- cubic Mg7Ti (#225): r2SCAN+rVV10 computed bandgap energy 0.00 eV
- rhombohedral ordered AlP0.5As0.5 (#160): PBE+D3 (remark: without LO-TO splitting) highest optical phonon frequency at Γ 420 cm-1
- tetragonal Fe3Ni2 (#123), biaxially strained by +2.4% in the (001) plane, cell otherwise fixed: EAM (force field) (remark: doubtful: it relaxed to a cell whose proportions differ from the given one's by over 8%) E_strain 14.42 meV/atom, mean biaxial stress (tension positive) 7.819 GPa
- rhombohedral K6NbVSe8 (#146): PBE average electron effective mass 1.32 m0
- AgAlOSe (R3m): SevenNet-0 (machine-learned potential) bulk modulus 54 GPa
- CdZnIn4O8 (F-43m), at 20 GPa: r2SCAN average electron effective mass 0.23 m0
- tetragonal ZrTi3NbN5 (#107), (001) biaxial strain, ε = -1.5%: PBE density of states within about 0.2 eV of the Fermi energy 0.370 states/eV per atom, E_strain 9.208 meV/atom, mean biaxial stress (tension positive) -9.989 GPa
- Ba2Mn2CuO5 (Cmmm): PBE+U computed gap between occupied and unoccupied bands at the sampled k-points (may overestimate the band gap, reported as 0 below 0.1 eV) 0.00 eV
- AsSbSeTe2, ultrathin sheet: LDA ionization potential (IP) 4.70 eV
- Ba3SnO4, sheet, on the lattice of Sr3SnO4: SCAN (remark: doubtful) conduction band minimum below the vacuum level 2.53 eV
- CoFePt2Ni4 (Pmmm), -0.8% biaxial strain in the (001) plane: LDA mean atomic volume 11.4 Å3/atom
- orthorhombic HfTi2VO8 (#47): PBEsol (remark: doubtful: it includes the strain energy of another functional's geometry) formation enthalpy -3.01 eV atom⁻¹
- Sc6InN7 (R-3m): PBEsol computed lowest direct bandgap 1.075 eV
- zinc-blende tin monocarbide (#216), at p = 4 GPa: GW (G0W0@PBE) computed lowest direct bandgap 1.242 eV
- tetragonal FeRu (#129): AM05 density of states within about 0.2 eV of the Fermi energy 1.056 states/eV per atom, spin polarization ratio near the Fermi energy 0.39 %, highest spin moment of any atom 2.276 μ_B
- Sn4S5Se3 (Cm), -2.4% biaxial strain in the (001) plane, other dimensions held: PBEsol E_strain 9.933 meV/atom, mean biaxial stress (tension positive) -2.816 GPa